DFT results

HSE06+rVV10 on r2SCAN+rVV10 geometries predicts that one W atom on free-standing monolayer 1H-MoS2 with Nb in place of one Mo (where it lands, in a periodic sheet of 81 atoms) has a highest filled level relative to the vacuum (on the atom's side) of -5.22 eV and a lowest empty level relative to the vacuum (on the atom's side) of -4.27 eV. HSE06+rVV10 on r2SCAN+rVV10 geometries predicts that one Pd atom on defect-free freestanding single-layer 1H-MoS2 (adatom at its adsorption site, supercell with 81 sheet atoms) has a highest filled level relative to the vacuum (on the atom's side) of -6.15 eV and a lowest empty level relative to the vacuum (on the atom's side) of -4.11 eV.